First-principles data

Task: estimate the r2SCAN meta-GGA result for Ta-site La in amorphous TaN (averaged over sites) (remark: not checked against measurements; a learned potential made the glass; some hops don't start from their lowest state; some hops differ from the host atom's; only 2 sites gave a value; sites were chosen for an easy hop of the host's atom).
Answer: impurity–vacancy binding energy with a neighboring V_Ta (positive values mean attraction) 1.79 eV